First-principles data

| Crystal | Symmetry | System | Method | Remark | Result |
|---|---|---|---|---|---|
| monoclinic zirconium dioxide | - | substitutional Te on the O site, on O bonded to 3 Zr at 2.09 Å on average, magnetization 0 μB per cell at charge +2 and 1 μB per cell at charge +1, not the lowest-energy form at charge +1 | HSE06 hybrid DFT | it has rearranged away from the named sites; one charge is never the lowest (negative U); such values missed their lab check | relaxation energy (charge +2, from the geometry of charge +1) 1.55 eV; Huang Rhys factor (charge +2, from the geometry of charge +1) 49; effective phonon energy (charge +2, along the +2/+1 configuration coordinate) 28 meV; relaxation energy (charge +1, from the geometry of charge +2) 1.51 eV; Huang Rhys factor (charge +1, from the geometry of charge +2) 57; effective phonon energy (charge +1, along the +2/+1 configuration coordinate) 23 meV |
| a-InGaZnO (In:Ga:Zn = 1:3:2) | - | Ga atom (bonded to 4 O; 3.95 Å from the defect) at interstitial H (charge -1; as H on metal; nearest metals Ga at 1.6 Å, Zn at 1.8 Å, Ga at 3.0 Å, Ga at 3.3 Å and Zn at 3.4 Å) | HSE06 on r2SCAN geometries | such values missed their lab check; a learned potential made the glass; usually not the lowest form at this charge | quadrupole coupling C_Q of ⁷¹Ga -12.9 MHz |
| an interstitial O2 molecule in amorphous InGaZnO4 of low density (5.53 g/cm³) | - | at a site beside a void where it rests at charge 0 as a triplet O2 molecule, with O bonded to no metal, and O bonded to no metal | DD-PBE0 | a learned potential made the glass; not checked against measurements, and a related check on crystals missed; one site in one model | transition level below conduction band (0/-1) 1.00 eV |
| La-doped monoclinic Hf₀.₅Zr₀.₅O₂ (P21/c) with La on 6.25% of cation sites and charge-compensating vacancies on 1.56% of O sites | - | coherent with the (001) plane of the polar phase at 0% biaxial strain, in its own most stable orientation, one SQS supercell (Hf₁₅Zr₁₅La₂O₆₃) | r2SCAN meta-GGA | not checked against measurements | mean static permittivity (at fixed strain) 19.7; static permittivity normal to the film (at fixed strain, with its long axis along the film's normal and its twofold axis in the film's plane) 16.9; mean optical permittivity 4.71; lowest principal static permittivity (at fixed strain) 16.5; middle principal static permittivity (at fixed strain) 21.2; highest principal static permittivity (at fixed strain) 21.5 |
| the gas-phase dissociative electron attachment e⁻ + SiFBrI2 → SiFI2⁻ + Br | - | - | B2GP-PLYP-D3(BJ)//ωB97X-D3(BJ) | not checked against measurements | thermochemical threshold energy at 0 K 0.72 eV |
| monoclinic hafnia | No. 14 | interstitial Fe | r2SCAN meta-GGA | a lower state may be missing | local moment on the Fe atom (charge +3, in its PAW sphere) 2.67 μB; local moment on the Fe atom (charge 0, in its PAW sphere) 2.37 μB; local moment on the Fe atom (charge -1, in its PAW sphere) 1.40 μB |
| insertion channel of the gas-phase SiH₂ + SiH₃CH₃ reaction leading to CH₃SiH₂SiH₃ | - | - | ωB97X-D3(BJ) | - | activation entropy at 298 K and 1 bar (from separated reactants, singlet path) -138.8 J/(mol K); zero-point contribution to the activation enthalpy (from separated reactants, singlet path) 8.9 kJ/mol |
| Ge(SiH₃)₃⁻ + SiH₃ channel of dissociative attachment to Ge(SiH₃)₄ in the gas phase | - | - | r2SCAN-D4//ωB97X-D3(BJ) | not checked against measurements | thermochemical threshold energy at 0 K 0.30 eV |
| RP Sr₃Hf₂O₇ | - | C2/c film in (001) orientation, strained -2% along both in-plane directions | r2SCAN+rVV10 | not checked against measurements | effective coordination number of Hf 6; largest displacement of Hf from its ideal site 0.05 Å; largest displacement of O from its ideal site 0.46 Å |
| a-InGaZnO (In:Ga:Zn = 2:3:1) | - | O atom (bonded to 1 In and 2 Ga; 2.66 Å from the defect) at an O vacancy holding two H (charge 0; as two H on metals; the missing O was bonded to 2 In, 1 Ga and 1 Zn; nearest metals In at 1.8 Å, Ga at 2.1 Å, Zn at 2.4 Å, In at 2.4 Å and In at 3.4 Å) | HSE06 on r2SCAN geometries | such values missed their lab check; a learned potential made the glass | quadrupole coupling C_Q of ¹⁷O 5.93 MHz |
| pair of neutral Fe and Ga atoms in vacuum | - | lowest-energy electronic solution found, vs. two non-interacting atoms | scalar-relativistic PBE0 | not checked against measurements | interaction energy (0.25 Å apart) 8511.1 eV; interaction energy (0.3 Å apart) 5521.4 eV; interaction energy (0.35 Å apart) 3792.7 eV; interaction energy (0.4 Å apart) 2588.6 eV; interaction energy (0.45 Å apart) 1777.7 eV; interaction energy (0.5 Å apart) 1254.2 eV |
| the reaction Mo((CH3)3CN)2(N(CH3)2)2(g) + 2 SiH4(g) → MoSi2(s) + 2 CH3C(CH2)CH3(g) + 2 CH3NCH2(g) + 6 H2(g) + N2(g) | - | - | ωB97M(2) with measured sublimation enthalpies and rev-vdW-DF2's formation energy of the solid | the same calculation in ωB97M-V missed its lab check | reaction enthalpy at 298 K 0.81 eV |